Calculated properties

Compound  Space group  System  Theory  Result
In2AgAu3Sn3  P3m1  +2.25% shear strain between [11-20] and [0001]  OFR2  E_strained − E_unstrained 0.333 meV per atom; shear stress τ 0.256 GPa
monoclinic In4AlPAs4  Cm, monoclinic  +2% biaxial strain parallel to (001), zero out-of-plane strain  SevenNet-l3i5+D3(BJ) (machine-learned potential)  E_strained − E_unstrained 8.483 meV per atom; average in-plane stress (σxx + σyy)/2 (tensile > 0) 2.441 GPa
SC16 GaAs  Pa-3  -4.5% uniaxial strain along [111]  PET-MAD-S 1.6 (machine-learned potential)  E_strained − E_unstrained 16.20 meV per atom; σ (uniaxial, tension positive) -5.495 GPa
tetragonal Ti5Ru3  P4/mmm, tetragonal  (100)-plane biaxial strain: +2.4%  PET-OMat-S (machine-learned potential)  E_strained − E_unstrained 17.92 meV per atom; average in-plane stress (σxx + σyy)/2 (tensile > 0) 7.643 GPa
AgIn2F7  R-3m  -1.5% uniaxial strain along [0001]  PET-OMAD-S (machine-learned potential)  E_strained − E_unstrained 1.083 meV per atom; σ (uniaxial, tension positive) -1.750 GPa
hexagonal Zr5BSn3  P63/mcm, hexagonal  uniaxial [1-100] strain of +1%, laterally clamped  PET-OMat-S (machine-learned potential)  E_strained − E_unstrained 1.327 meV per atom; σ (uniaxial, tension positive) 2.060 GPa
K2Fe2AlGaH12  C2  +3% biaxial strain in the (001) plane  DFT-r2SCAN  E_strained − E_unstrained 4.707 meV per atom; average in-plane stress (σxx + σyy)/2 (tensile > 0) 2.510 GPa
cubic Ru2NiAl  Fm-3m, cubic  (001)-plane biaxial strain: -1%  PET-OMat-S (machine-learned potential)  E_strained − E_unstrained 1.121 meV per atom; average in-plane stress (σxx + σyy)/2 (tensile > 0) -1.377 GPa
trigonal Ba3SrNb2O9  P-3m1, trigonal  +2.4% [11-20] uniaxial strain  MACE-MPA-0 (machine-learned potential)  E_strained − E_unstrained 3.729 meV per atom; σ (uniaxial, tension positive) 3.005 GPa
hexagonal niobium monosulfide  P-6m2, hexagonal  (10-10)-plane biaxial strain: +2%  PET-MAD-S 1.6 (machine-learned potential)  E_strained − E_unstrained 10.87 meV per atom; average in-plane stress (σxx + σyy)/2 (tensile > 0) 5.301 GPa
orthorhombic Zn3SeTe2  C222, orthorhombic  (001)-plane biaxial strain: -0.75%  MACE-MPA-0 (machine-learned potential)  E_strained − E_unstrained 0.628 meV per atom; average in-plane stress (σxx + σyy)/2 (tensile > 0) -0.543 GPa
monoclinic Zr8MnNi  C2/m, monoclinic  +1.5% [010] uniaxial strain  PET-OMat-S (machine-learned potential)  E_strained − E_unstrained 1.390 meV per atom; σ (uniaxial, tension positive) 1.436 GPa
tetragonal Ag2CoSnS4  I-4, tetragonal  (001)-plane biaxial strain: +1%  MACE-MPA-0 (machine-learned potential)  E_strained − E_unstrained 0.607 meV per atom; average in-plane stress (σxx + σyy)/2 (tensile > 0) 0.425 GPa
trigonal Bi2SbTe3  P-3m1, trigonal  -1.5% [0001] uniaxial strain  rev-vdW-DF2  E_strained − E_unstrained 0.907 meV per atom; σ (uniaxial, tension positive) -0.463 GPa
AgCuIn2S4  I-42m  +3.38% shear strain between [001] and [110]  PBEsol+D3(BJ)  E_strained − E_unstrained 2.079 meV per atom; shear stress τ 0.930 GPa
TiMo3  Fm-3m  +1% biaxial strain in the (111) plane  EAM (force field)  E_strained − E_unstrained 3.741 meV per atom; average in-plane stress (σxx + σyy)/2 (tensile > 0) 3.695 GPa